MgAs₂ (No. 98)
functional: r2SCAN+rVV10
ΔH_f: -0.41 eV/atom

BaO3 (Aea2)
functional: a photodiode's simulation (drift-diffusion, with HSE06's gap and AMSET on r2SCAN's bands)
photodiode 3 dB bandwidth: 0.22 GHz
product of 3 dB bandwidth and QE: 0.22 GHz
photodiode saturation current density: 18.5 A/cm²
photodiode quantum efficiency (QE) at 193 nm: 100 %